Crystal	Symmetry	System	Functional	Remark	Result
Ir(111), with a quarter layer of O in fcc hollows (2×2)	-	C atom (in CH3Al; bonded to 3 H and Al) of reacted AlHMe2 (split into CH3Al (on Ir and O), H (on Ir) and CH3 (on O)), coverage 0.98 per nm²	PBEsol ΔSCF on r²SCAN+rVV10 geometries	not checked against measurements; other products may be lower	core-level C 1s binding-energy shift (relative to C bonded to 3 H and Al in gaseous AlHMe2, after adding the adsorbate-free surface's work function) -0.86 eV
α-cristobalite SiO2(101) with 4.9 single silanols per nm²	-	C atom (in C11H24N3Zr; bonded to 3 H and N; one of 6 alike) of reacted ZrCp(NMe2)3 (turned into C11H24N3Zr (with H from the slab, on O)), coverage 0.61 per nm²	PBEsol ΔSCF on r²SCAN+rVV10 geometries	not checked against measurements; other products may be lower	carbon 1s binding energy minus that of carbon bonded to 3 hydrogen atoms and one nitrogen atom in gaseous ZrCp(NMe2)3 0.36 eV
RuAl(110) (clean surface)	-	C atom (bonded to 2 O, and to Ru of the surface) of intact adsorbed CO2, at a coverage of 1.00/nm²	r²SCAN ΔSCF on r²SCAN+rVV10 geometries	not checked against measurements	XPS chemical shift of C 1s vs. C bonded to 2 O in CO₂(g) (adsorbate-free surface work function added) -5.90 eV; initial-state contribution to ΔCEBE(C 1s) w.r.t. C bonded to 2 O in an isolated CO₂ molecule, with the work function φ of the adsorbate-free slab added -0.89 eV; screening contribution to the C 1s binding energy shift with respect to C bound to 2 O in gaseous CO₂, with the work function of the adsorbate-free surface added -5.01 eV
uncovered (0001) face of ruthenium	-	C atom (bonded to 2 H and O, and to Ru of the surface) of intact adsorbed HCHO, at a coverage of 0.99/nm²	PBEsol ΔSCF on r²SCAN+rVV10 geometries	not checked against measurements	C 1s CLS (reference: C bonded to 2 H and O in HCHO gas, WF of the adsorbate-free surface added) -5.12 eV
uncovered (110) face of tungsten	-	C atom (in C6H5S; bonded to H and 2 C, and to 2 W of the surface) of reacted PhSH (split into C6H5S (on W) and H (on W)), at a coverage of 0.88/nm²	RPBE ΔSCF on r²SCAN+rVV10 geometries	not checked against measurements; other products may be lower	core-level C 1s binding-energy shift (relative to C bonded to H and 2 C in gaseous PhSH, 1.39 and 1.39 Å from its heavy neighbours, after adding the adsorbate-free surface's work function) -0.66 eV
NiAl(110) (clean surface)	-	C atom (bonded to 3 F and C) of intact adsorbed CF3COOH, at a coverage of 1.08/nm²	RPBE ΔSCF on r²SCAN+rVV10 geometries	not checked against measurements	work-function-corrected C 1s BE shift (adsorbate-free surface Φ added) relative to C bonded to 3 F and C in gas-phase CF₃COOH -2.90 eV
hydroxylated α-Al2O3(0001), with 15.3 bridging OH per nm²	-	C atom (in C2H5S; bonded to 3 H and C) of the adsorbed product of the step OH* + EtSH → SEt* + H2O, coverage 0.73 per nm²	PBEsol ΔSCF on r²SCAN+rVV10 geometries	not checked against measurements; the product may have lower forms	C 1s CLS (reference: C bonded to 3 H and C in gas-phase C2H5SH) -1.75 eV
4H-SiC	P63mc	Si on C's site next to interstitial H, 4H polytype, charge +1, on the C site with 4 Si at 1.89 Å, atom: C with 4 Si at 1.85 to 1.90 Å, 3.1 Å from the defect	HSE06 ΔSCF on r²SCAN geometries	such values missed their lab check	C 1s XPS chemical shift vs. the equivalent site in the defect-free crystal 0.43 eV; C 1s core-level binding energy shift relative to the average over C sites in the perfect crystal 0.45 eV
bare Co(0001)	-	C atom (in C4H10Ga; bonded to 2 H, C and Ga; one of 2 alike) of reacted GaEt3 (split into C4H10Ga (on Co) and C2H5 (on Co)), coverage 1.19 per nm²	PBEsol ΔSCF on r²SCAN+rVV10 geometries	not checked against measurements; other products may be lower	core-level C 1s binding-energy shift (relative to C bonded to 2 H, C and Ga in gaseous GaEt3, after adding the adsorbate-free surface's work function) -1.22 eV
(0001) surface of β-Si₃N₄ with NH₂ and NH coverages of 6.0 and 6.0 nm⁻²	-	C atom (in C2H6Ga; bonded to 3 H and Ga; one of 2 alike) of the adsorbed product of the step N-H* + GaMe3 → N-GaMe2* + CH4, at a coverage of 0.67/nm²	HSE06 ΔSCF on r²SCAN+rVV10 geometries	not checked against measurements; the product may have lower forms	ΔBE(C 1s) vs. C bonded to 3 H and Ga in GaMe3(g) -1.09 eV
bare monoclinic HfO2(-111)	-	C atom (bonded to 3 H and C; 2.2 Å above the adsorbate-free surface's top heavy atom; one of 2 alike) of intact adsorbed GaEt3, coverage 0.76 per nm²	r²SCAN ΔSCF on r²SCAN+rVV10 geometries	not checked against measurements	BE(C 1s) − BE(C 1s of C bonded to 3 H and C in gaseous GaEt3) -1.04 eV; initial-state part of the C 1s shift (relative to C bonded to 3 H and C in gaseous GaEt3) 0.14 eV; final-state (screening) part of the C 1s shift (relative to C bonded to 3 H and C in gaseous GaEt3) -1.18 eV
4H-SiC with SiO₂ films on its polar faces	-	C atom (bonded to 1 O at 1.49 Å and 3 Si at 1.86 to 1.95 Å; 0.7 Å into the 4H-SiC from the interface at the C face (000-1) of 4H-SiC) in a stack	PBEsol ΔSCF on HSE06 geometries	atoms' shifts narrowly missed their lab check; one small model of the interface	C 1s binding energy shift relative to the average inside the 4H-SiC 1.66 eV; initial-state term of ΔE_B(C 1s) relative to the mean E_B inside the 4H-SiC 1.43 eV; screening contribution to the C 1s binding energy shift relative to the average in the 4H-SiC interior 0.23 eV
Si(100)-(2×1), with one H on each dimer atom	-	C atom (in C2H4O2; bonded to 3 H and C) of reacted acetic acid (inserted into a surface Si-Si bond), coverage 0.85 per nm²	PBEsol ΔSCF on r²SCAN+rVV10 geometries	not checked against measurements; other products may be lower	C 1s core-level shift (CLS) from the line of C with bonds to 3 H and to C in gas-phase AcOH -1.87 eV
uncovered (110) face of molybdenum	-	C atom (in C11H13Hf; bonded to 2 C and Hf, and to 2 Mo of the surface) of reacted HfCp2Me2 (split into C11H13Hf (on Mo) and CH3 (on Mo)), at a coverage of 0.89/nm²	RPBE ΔSCF on r²SCAN+rVV10 geometries	not checked against measurements; other products may be lower	core-level C 1s binding-energy shift (relative to C bonded to H, 2 C and Hf in gaseous HfCp2Me2, after adding the adsorbate-free surface's work function) -1.36 eV
adsorbate-free cubic-phase TaN(100) with structural distortion	-	C atom (in C3H5O2; bonded to 3 H and C) of reacted EtCOOH (split into C3H5O2 (on Ta) and H (on Ta)), at a coverage of 0.65/nm²	PBEsol ΔSCF on r²SCAN+rVV10 geometries	not checked against measurements; the thin slab distorts; the surface is metastable, as it has a lower form; the slab is probably too thin, so it may be 0.4 eV off; other products may be lower; the hole is probably overscreened in this small cell; a charge-transfer final state, so the main line may lie higher	C 1s CLS (reference: C bonded to 3 H and C in gas-phase C2H5CO2H, work function φ of the adsorbate-free surface added) -1.28 eV
clean, dimerized Si₀.₅Ge₀.₅(100) with p(2x2) dimer buckling	-	C atom (bonded to O and 2 C, and to Ge of the surface) of intact adsorbed hexafluoroacetylacetone (enol), at a coverage of 0.82/nm²	HSE06 ΔSCF on r²SCAN+rVV10 geometries	not checked against measurements; one random arrangement of the alloy	XPS chemical shift of C 1s referenced to C bound to O and 2 C in gaseous Hhfac, with bond lengths to heavy atoms of 1.31, 1.36 and 1.52 Å -3.14 eV
Ge(100)-(2×1) with two H atoms per dimer, one at each end	-	C atom (in C2H6N; bonded to 3 H and N; one of 2 alike) of the adsorbed product of the step Ge-H* + SiMe3(NMe2) → Ge-NMe2* + SiHMe3, at a coverage of 0.78/nm²	HSE06 ΔSCF on r²SCAN+rVV10 geometries	not checked against measurements; the product may have lower forms	C 1s core-electron binding energy (CEBE) relative to that of C with 3 H and one N as bonded neighbours in the free Me3SiNMe2 molecule -1.25 eV
TiN(100) (clean surface)	-	C atom (bonded to 2 O and C) of intact adsorbed EtCOOH, at a coverage of 0.86/nm²	PBEsol ΔSCF on r²SCAN+rVV10 geometries	not checked against measurements; at best metastable, as a reacted form is lower	C 1s CLS (reference: C bonded to 2 O and C in gas-phase C2H5CO2H, work function φ of the adsorbate-free surface added) -4.34 eV
bare amorphous InGaZnO4	-	C atom (bonded to 2 H, C and S) of intact adsorbed EtSH, coverage 0.86 per nm²	HSE06 ΔSCF on r²SCAN+rVV10 geometries	not checked against measurements; one small patch, and a learned potential made the glass; at best metastable, as a reacted form is lower	core-level C 1s binding-energy shift (relative to C bonded to 2 H, C and S in gaseous EtSH) -0.14 eV
GaN(101̄0) (clean surface)	-	C atom (bonded to 2 O and C, and to N of the surface) of intact adsorbed acetic acid, at a coverage of 1.01/nm²	HSE06 ΔSCF on r²SCAN+rVV10 geometries	not checked against measurements; at best metastable, as a reacted form is lower	C 1s core-level shift (CLS) from the line of C with bonds to 2 O and to C in gas-phase AcOH -2.77 eV
hydroxylated (1̄11) face of monoclinic-phase ZrO₂ bearing 4.5 bridging OH groups per square nanometer	-	C atom (in C9H17N2O3Zr; bonded to H, 2 C and Zr; C-C 1.41 to 1.52 Å, C-Zr 2.50 Å; one of 2 alike) of the adsorbed product of the step O-Zr(C5H5)(NMe2)2* + O3 → O-Zr(NMe2)2(C5H5O3)* (earlier: ZrCp(NMe2)3 binds at O-H and loses NMe2 as HNMe2), at a coverage of 0.75/nm²	r²SCAN ΔSCF on r²SCAN+rVV10 geometries	not checked against measurements; the product may have lower forms	core-level C 1s binding-energy shift (relative to C bonded to H, 2 C and Zr in gaseous ZrCp(NMe2)3) -1.37 eV; initial-state part of the C 1s shift (relative to C bonded to H, 2 C and Zr in gaseous ZrCp(NMe2)3) -0.25 eV; final-state (screening) part of the C 1s shift (relative to C bonded to H, 2 C and Zr in gaseous ZrCp(NMe2)3) -1.12 eV